First-principles data

Formula, Space group, Case, Functional, Lowest optical phonon at the zone centre (negative if imaginary) [cm⁻¹]
Ni2SbSn, R-3m, in the Au2SnSb lattice, HSE06, -92.36
Li3Tl, Fm-3m, under biaxial strain of -0.5% in the (111) plane, PBEsol, 187.8
N3Ta4, I4/mmm, "uniaxial ε_[001] = +2.4%, ε_⊥ = 0", PET-OMat-S (machine-learned potential), 82.16
BaCaW2O8, I-4m2, on the lattice of BaSrW2O8, r2SCAN, -50.86
CoCu5, P4/mmm, +2.25% uniaxial strain along [001], PET-OMat-S (machine-learned potential), 80.38
PdCu2Sn4, R-3m, -, PBEsol, 60.03
Pd2PtCu, P4/mmm, on the lattice of Pd2PtAu, PBEsol+SOC, 82.29
Mo2VW3, P4/mmm, in the VNb2W3 lattice, r2SCAN, 86.51